First-principles data

Formula	Space group	Method	Result
Al16Fe7Zr6	Fm-3m, #225	r2SCAN	C11 193 GPa; C12 86.5 GPa; C44 109 GPa
MnZrB4	Pbam, #55	r2SCAN	C11 538 GPa; C12 79.3 GPa; C13 104 GPa; C22 529 GPa; C23 105 GPa; C33 416 GPa
C3H2N2O3	P21/c, #14	r2SCAN+rVV10	C44 3.0 GPa; C55 11.1 GPa; C66 16.0 GPa; C15 0.6 GPa; C25 0.0 GPa; C35 2.4 GPa
Zn9ZrHf2	R-3m, #166	r2SCAN	C11 190 GPa; C12 74.8 GPa; C13 87.3 GPa; C33 194 GPa; C44 73.3 GPa; C14 -2.8 GPa
Pt2InBi2	P21/m	r2SCAN	C46 2.1 GPa
GaZnAuTi	Pmmm, #47	r2SCAN	C11 186 GPa; C12 107 GPa; C13 96.0 GPa; C22 207 GPa; C23 101 GPa; C33 191 GPa
LaNiPdP2	P4/nmm	r2SCAN	C11 205 GPa; C12 101 GPa; C13 97.0 GPa; C33 228 GPa; C44 85.7 GPa; C66 54.4 GPa
NbOIBr2	C2, #5	r2SCAN+rVV10	C11 22.9 GPa; C12 5.1 GPa; C13 6.5 GPa; C22 79.2 GPa; C23 10.3 GPa; C33 39.7 GPa